Calculated properties

HISS predicts that the (10-10) face of trigonal Fe2Co3Ge (No. 164) (10.3 Å film) has a magnetic moment of 1.87 μB/atom.
SOGGA predicts that the (110) face of tetragonal NiTaO4 (No. 109) (11.6 Å film) has a magnetic moment of 0.17 μB/atom.